Calculated properties

A (0001) slab of hexagonal Sn6Nb6Y (P6/mmm) (outermost layer a half layer of Sn, subsurface Sn) was studied in r2SCAN, where its outward displacement of the outermost Sn atoms relative to the slab centre equals 0.09 Å.
Within r2SCAN+rVV10 with HSE06 band edges, the Se_S defect in hexagonal Rb2S2 (P-62m) (site 4h at 1/3 2/3 0.18, in the growth that favours it most) (remark: further charges may be stable) is found to have an E_f(q = 0, EF = E_VBM) of 0.12 eV.
The Ac_Zr defect in monoclinic ZrAc2Cs2Se6 (C2/m) (in the growth that favours it most) was studied in r2SCAN+rVV10 with HSE06 band edges (remark: further charges may be stable), where its defect formation enthalpy with the Fermi energy at midgap equals 0.37 eV.
The V_O defect in rhombohedral K3B6O10Br (R3m) (site 3a at 0 0 0.66) was studied in r2SCAN with HSE06 band edges (remark: further charges may be stable), where its number of singly occupied orbitals in the +2 charge state equals 0.00, its number of singly occupied orbitals in the +1 charge state equals 1 and its number of singly occupied orbitals in the 0 charge state equals 0.00.
Within HSE06, H migration by the interstitial mechanism in SiGe (F-43m) (ordered zinc-blende, charge +1) is found to have a migration barrier in all three dimensions of 0.63 eV.
Within r2SCAN, a (101) slab of scheelite-type ZnSrF4 (outermost layer SrF, subsurface F) is found to have a γ_surf of 0.71 J m-2.
The Sc_Mg defect in tetragonal MgF2 was studied in HSE06, where its (+1/0) charge transition level above the VBM equals 7.68 eV and its (+1/0) charge transition level below the CBM equals 1.80 eV.
A (01-12) slab of rhombohedral AlGaF6 (R-3) (outermost layer F, subsurface 2 F, from the bulk band edges) was studied in HSE06, where its CBM depth below vacuum equals 4.44 eV.
A (10-1) slab of monoclinic Ba2SiTe4 (P21/m) (outermost layer Ba, subsurface Te) was studied in r2SCAN+rVV10, where its mean of the two principal surface stresses (tension positive) equals 0.1 N/m.
Within r2SCAN with HSE06 band edges, interstitial K in KSrCoH6 (F-43m) is found to have a (+1/0) charge transition level above the VBM of 4.17 eV and a (+1/0) charge transition level below the CBM of 0.20 eV.
A (011) slab of orthorhombic InAgSbS4 (Imma) (outermost layer In, subsurface Ag) was studied in r2SCAN, where its work function equals 4.80 eV.
Interstitial Cu in AgI3O8 (Pnc2) was studied in r2SCAN with HSE06 band edges, where its (+2/+1) charge transition level above the VBM equals 0.95 eV, its (+2/+1) charge transition level below the CBM equals 2.78 eV, its (+1/-1) charge transition level above the VBM equals 2.13 eV and its (+1/-1) charge transition level below the CBM equals 1.59 eV.
The P_S defect in 3R β-CuSCN (R3m) was studied in r2SCAN with HSE06 band edges, where its (0/-1) charge transition level above the VBM equals 1.15 eV and its (0/-1) charge transition level below the CBM equals 2.27 eV.
The N_O defect in cubic NbAlBa2O6 (Fm-3m) (in the growth that favours it most) was studied in r2SCAN with HSE06 band edges, where its E_f(q = +1, EF = E_VBM) equals 0.83 eV, its E_f(q = 0, EF = E_VBM) equals 2.30 eV and its E_f(q = -1, EF = E_VBM) equals 4.00 eV.
Within r2SCAN, a (11-20) slab of hexagonal PtMgLa (P-62m) (outermost layer a half layer of Mg, subsurface 2 Mg and, on the other side, outermost layer a half layer of Mg, subsurface 2 La) is found to have an average surface energy of the two slab faces of 0.98 J m-2 and a mean direction-averaged surface stress (tensile positive) of 1.3 N/m.
The (11-20) surface of CaPd2Al3 (P6/mmm) (ending in Ca3Pd2Al over 2 Al and, on the other side, ending in 2 Al over Al) was studied in r2SCAN, where its average surface energy of the two slab faces equals 1.33 J m-2 and its mean direction-averaged surface stress (tensile positive) equals 1.0 N/m.
Mg on In's site in BaIn2O4 (P21/c) (site 4e at 0.08 0.24 0.19) was studied in HSE06 (remark: further charges may be stable), where its (+2/+1) charge transition level above the VBM equals 0.44 eV, its (+2/+1) charge transition level below the CBM equals 2.33 eV, its (+1/-1) charge transition level above the VBM equals 0.82 eV and its (+1/-1) charge transition level below the CBM equals 1.96 eV.
The F_S defect in monoclinic P2N6H10S (P21/c) (in equilibrium with the phases into which the crystal would decompose) was studied in r2SCAN+rVV10 with HSE06 band edges, where its defect formation enthalpy with the Fermi energy at midgap equals 1.63 eV.
The Li_Sr defect in rhombohedral PtMgSr3O6 (R-3c) (in the growth that favours it most) was studied in r2SCAN with HSE06 band edges (remark: further charges may be stable), where its defect formation enthalpy with the Fermi energy at midgap equals 0.28 eV.
Interstitial Cu in ScF3 (Pm-3m) was studied in r2SCAN with HSE06 band edges (remark: further charges may be stable), where its ZPL of the conduction-band-to-defect transition (initial charge state +2) equals 5.01 eV, its Franck-Condon shift dFC for capture of an electron by a center of charge +2 equals 1.84 eV, its average phonon energy for electron capture in charge state +2 equals 51 meV, its lower limit on the Huang–Rhys factor for electron capture by a center of charge +2 equals 35.8, its configuration-coordinate crossing-point barrier for electron capture by the +2 charge state equals 1.37 eV and its PL peak position for radiative electron capture by the +2 charge state equals 3.17 eV.
Within r2SCAN+rVV10, NiPSe4 (C2/m) is found to have a formation energy per atom of -0.17 eV atom⁻¹.
Be migration by the interstitial mechanism in Ga2O3 (C2/m) (β-phase, charge +2) was studied in HSE06, where its Em along [0 1 0] equals 0.85 eV.
A (010) slab of monoclinic Zn2SrF6 (C2/m) (outermost layer Zn2SrF6, subsurface Zn2SrF6) was studied in r2SCAN, where its γ_surf equals 0.53 J m-2.
The F_Se defect in tetragonal HfBa2Se2S2 (I4/mmm) was studied in r2SCAN+rVV10 with HSE06 band edges, where its (+1/0) charge transition level above the VBM equals 1.40 eV and its (+1/0) charge transition level below the CBM equals 0.01 eV.
Within r2SCAN+rVV10 with HSE06 band edges, Zr on Sc's site in Sc2Te3 (Fddd) (site 16g at 0.12 0.12 0.04, in the growth that favours it most) is found to have a defect formation enthalpy with the Fermi energy at midgap of 0.08 eV.
The Nb_Ti defect in triclinic Ti2HfCaO7 (P-1) (site 2i at 0.13 0.88 0.25) was studied in r2SCAN with HSE06 band edges, where its number of singly occupied orbitals in the +1 charge state equals 0.00, its number of singly occupied orbitals in the 0 charge state equals 1 and its number of singly occupied orbitals in the -1 charge state equals 0.00.
Within r2SCAN, a dilute Cu solute in L10 FePd (P4/mmm) (remark: it replaces Fe; with a chemical potential of -0.02 eV for the replaced atom) is found to have a solution energy referenced to the solute's elemental chemical potential of 0.04 eV.
A (010) slab of monoclinic Bi2Sr2O2Se3 (C2/m) (outermost layer Se (out of Bi2Sr2O2Se3), subsurface Sr2Bi2O2Se2 (out of Bi2Sr2O2Se3) and Bi2Sr2O2Se3, from the bulk band edges) was studied in r2SCAN, where its CBM depth below vacuum equals 3.64 eV.
A substitutionally disordered alloy of Hf0.762Pt0.238Se2 (P-3m1) was studied in r2SCAN+rVV10, where its average Hf–Se bond length equals 2.67 Å and its average Pt–Se bond length equals 2.55 Å.
Within HSE06, Br on Se's site in LaSeF (P63/mmc) is found to have a (+1/0) charge transition level above the VBM of 2.61 eV and a (+1/0) charge transition level below the CBM of 0.02 eV.
A (110) slab of monoclinic ZnCu2SiSeS3 (Cm) (outermost layer a half layer of Zn, subsurface S, from the bulk band edges) was studied in r2SCAN, where its CBM depth below vacuum equals 3.82 eV.
Mg on Si's site in Cu2MgSiSe4 (Pmn21) was studied in r2SCAN with HSE06 band edges, where its number of singly occupied orbitals in the -1 charge state equals 1 and its number of singly occupied orbitals in the -2 charge state equals 0.00.